Simulation summary

Within TASK, interstitial H near the a-Al2O3/a-SiO2 interface (1.5 Å into the amorphous SiO2 from interface 2, bonded to 1 O at charge +1, bonded to 1 Al at charge -1) (remark: one site in one model; a metastable level in HSE06; the same calculation in HSE06 missed its lab check) is found to have a Fermi level above the amorphous Al2O3 VBM at which charge states +1 and 0 have equal formation energy of 5.10 eV.
V_O near the a-Al2O3/a-InGa3Zn2O8 interface (0.7 Å into the amorphous Al2O3 from interface 1, at a site bonded to 3 Al) was studied in hybrid DFT (HSE06) (remark: one site in one model; one charge is only metastable; a lower structure may be missing; this method missed its lab check), where its Fermi level above the amorphous Al2O3 VBM at which charge states +2 and 0 have equal formation energy equals 3.68 eV and its depth of the (+2/0) defect level below the conduction band edge of amorphous Al2O3 equals 1.76 eV.